{"formula": "product adduct in the gas-phase ligand-exchange reaction of CoCl2 with Al(C2H5)3 to give Co(C2H5)Cl and Al(C2H5)2Cl", "case": "quartet", "xc": "ωB97X-D3(BJ)", "cobalt–chlorine distance for the bond that the reaction cleaves [Å]": 2.33, "Mayer bond order of the reaction's scissile Co–Cl bond": 0.54, "aluminum–carbon distance for the bond that the reaction cleaves [Å]": 4.88, "Mayer bond order of the reaction's scissile Al–C bond": 0.00, "r_Co–C (bond formed during the reaction) [Å]": 1.96, "MBO(Co–C) for the bond formed during the reaction": 1.06}